## monoclinic CaMgO7Si2Sr in P2_1, #4
r2SCAN results
rms displacement along one axis at 298 K (Sr): 0.089 Å
rms displacement along one axis at 298 K (Ca): 0.109 Å
rms displacement along one axis at 298 K (Mg): 0.082 Å
rms displacement along one axis at 298 K (Si): 0.075 Å
rms displacement along one axis at 298 K (O): 0.104 Å